Simulation summary

[DFT-r2SCAN] amorphous-phase InGaZnO4, O atom (bonded to 1 In, 1 Ga and 1 Zn; 3.11 Å from the defect) at interstitial H (charge -1; as H on metal; nearest metals In at 1.8 Å, In at 1.9 Å, Ga at 3.1 Å, Ga at 3.2 Å and Zn at 3.4 Å) (remark: not checked against measurements; a learned potential made the glass; usually not the lowest form at this charge; includes a lasting rearrangement of the glass; without the cell's charged background, about 0.2 eV higher per unit of positive charge; with the core hole its sign may differ): initial-state contribution to the O 1s binding energy shift from the average over O atoms in the defect-free film = -0.36 eV, initial-state contribution to the O 1s binding energy shift, referenced to the same atom with no defect present = 0.09 eV